Simulation summary

| Compound | Space group | Functional | Result | measured |
|---|---|---|---|---|
| LaB3N4 | P-62c, hexagonal | r2SCAN | calculated density 5.14 g/cm3; E_compound − E_competing phases 117 meV per atom; cohesive energy Ec 6.56 eV per atom | - |
| CsTiO4B | P3, trigonal | r2SCAN | calculated density 3.90 g/cm3; cohesive energy Ec 6.06 eV per atom | - |
| ZrInS2 | R-3m, rhombohedral | r2SCAN | calculated density 4.68 g/cm3; E_compound − E_competing phases 58 meV per atom; cohesive energy Ec 4.79 eV per atom; density of states at the Fermi energy 0.50 per eV per atom | - |
| perovskite-type InSc3B | - | LDA | calculated density 4.50 g/cm3; density of states at the Fermi energy 1.05 per eV per atom | - |
| Ir2H | P-31m, trigonal | r2SCAN | calculated density 20.52 g/cm3; E_compound − E_competing phases 410 meV per atom; cohesive energy Ec 5.12 eV per atom; density of states at the Fermi energy 1.08 per eV per atom | - |
| Tl14CaSr | P4/mmm, tetragonal | r2SCAN | calculated density 10.47 g/cm3; E_compound − E_competing phases 23 meV per atom; cohesive energy Ec 2.20 eV per atom; density of states at the Fermi energy 0.54 per eV per atom | - |
| Al2ZnNb | P4/mmm, tetragonal | r2SCAN | calculated density 5.76 g/cm3; E_compound − E_competing phases 69 meV per atom; cohesive energy Ec 4.11 eV per atom; density of states at the Fermi energy 0.37 per eV per atom | - |
| Ru3Hf2LuSi3 | Ama2, orthorhombic | r2SCAN+rVV10 | calculated density 10.81 g/cm3; E_compound − E_competing phases 13 meV per atom; cohesive energy Ec 6.80 eV per atom; density of states at the Fermi energy 0.26 per eV per atom | - |
| SnNaP | P6_3mc, hexagonal | rev-vdW-DF2 | calculated density 3.64 g/cm3; E_compound − E_competing phases 30 meV per atom | - |
| SiNCl | Pmmn, orthorhombic | r2SCAN+D4 | calculated density 3.07 g/cm3; E_compound − E_competing phases 367 meV per atom | - |
| YbPdSn2 | Cmcm | r2SCAN | calculated density 9.48 g/cm3; E_compound − E_competing phases -2 meV per atom; cohesive energy Ec 3.86 eV per atom; density of states at the Fermi energy 0.50 per eV per atom | - |
| RuRe2B | Cmc2_1, orthorhombic | r2SCAN | calculated density 16.63 g/cm3; cohesive energy Ec 7.09 eV per atom; density of states at the Fermi energy 0.65 per eV per atom | - |
| AlZnY | P-62m, hexagonal | PBEsol | calculated density 5.04 g/cm3; density of states at the Fermi energy 0.22 per eV per atom | - |
| sulvanite-type TaCu3Se4 | - | r2SCAN | calculated density 6.27 g/cm3; E_compound − E_competing phases -90 meV per atom; cohesive energy Ec 4.32 eV per atom | - |
| AcBiBr | Cmcm | r2SCAN+rVV10 | calculated density 7.96 g/cm3; E_compound − E_competing phases 77 meV per atom; cohesive energy Ec 4.18 eV per atom; density of states at the Fermi energy 0.09 per eV per atom | - |
| BiTlS2 | P6_3/mmc, hexagonal | r2SCAN+rVV10 | calculated density 7.43 g/cm3; cohesive energy Ec 3.26 eV per atom | - |
| TaMg3ON3 | Cm, monoclinic | r2SCAN+rVV10 | calculated density 6.43 g/cm3; E_compound − E_competing phases 49 meV per atom; cohesive energy Ec 5.62 eV per atom | - |
| CuNaH3 | Pm-3m, cubic | PBE | calculated density 3.45 g/cm3; E_compound − E_competing phases 54 meV per atom; cohesive energy Ec 2.31 eV per atom; density of states at the Fermi energy 0.12 per eV per atom | - |
| TlCuPr2 | Fm-3m, cubic | r2SCAN | calculated density 8.37 g/cm3; E_compound − E_competing phases 109 meV per atom; density of states at the Fermi energy 0.89 per eV per atom | - |
| WNbLiO6 | R3, rhombohedral | r2SCAN | calculated density 5.98 g/cm3; E_compound − E_competing phases 19 meV per atom; cohesive energy Ec 6.24 eV per atom | - |
| V2Tl4O7 | P6_3mc, hexagonal | r2SCAN+rVV10 | calculated density 6.15 g/cm3; cohesive energy Ec 4.82 eV per atom | V2Tl4O7 (phase not stated): density 8.21 g/cm³ (292 K) |
| Lu4PNCl4 | P-3m1, trigonal | r2SCAN+rVV10 | calculated density 7.07 g/cm3; E_compound − E_competing phases 47 meV per atom; cohesive energy Ec 5.39 eV per atom; density of states at the Fermi energy 0.22 per eV per atom | - |
| Cs2S2O7 | Cm, monoclinic | r2SCAN | calculated density 3.01 g/cm3; cohesive energy Ec 4.25 eV per atom | - |
| BeCaSi | P4/nmm, tetragonal | r2SCAN | calculated density 2.35 g/cm3; E_compound − E_competing phases 78 meV per atom; cohesive energy Ec 3.86 eV per atom; density of states at the Fermi energy 0.09 per eV per atom | - |